Simulation summary

r2SCAN meta-GGA predicts that Sr2Pd4Sb3 (Cmce) has an avg. Bader charge (Sr) of 1.38 e, an avg. Bader charge (Pd) of -0.60 e and an avg. Bader charge (Sb) of -0.12 e. r2SCAN meta-GGA predicts that Au₃RbCs₂ (P4/mmm) has an avg. Bader charge (Cs) of 0.77 e, an avg. Bader charge (Rb) of 0.78 e and an avg. Bader charge (Au) of -0.77 e. r2SCAN meta-GGA predicts that Ir₅Co₃ (C2/c) has an avg. Bader charge (Co) of 0.47 e and an avg. Bader charge (Ir) of -0.28 e. r2SCAN meta-GGA predicts that Co₈NbHf₂Sc (R3m) has an avg. Bader charge (Sc) of 1.49 e, an avg. Bader charge (Hf) of 1.44 e, an avg. Bader charge (Nb) of 0.89 e and an avg. Bader charge (Co) of -0.66 e. r2SCAN+U predicts that NiCu₂GeO₄ (P2/m) has an avg. Bader charge (Cu) of 0.59 e, an avg. Bader charge (Ni) of 1.32 e, an avg. Bader charge (Ge) of 2.49 e and an avg. Bader charge (O) of -1.25 e. r2SCAN meta-GGA gives KMgN₂H₃ (Pnma) an avg. Bader charge (K) of 0.81 e, an avg. Bader charge (Mg) of 1.69 e, an avg. Bader charge (N) of -1.67 e and an avg. Bader charge (H) of 0.28 e. r2SCAN+rVV10 predicts that C₁₄H₁₂N₂O₅ (P1̄) has an avg. Bader charge (C) of 0.35 e, an avg. Bader charge (H) of 0.23 e, an avg. Bader charge (O) of -1.15 e and an avg. Bader charge (N) of -0.97 e. r2SCAN+rVV10 gives Al₃AsTe₃ (Cm) an avg. Bader charge (Al) of 2.00 e, an avg. Bader charge (As) of -2.02 e and an avg. Bader charge (Te) of -1.32 e.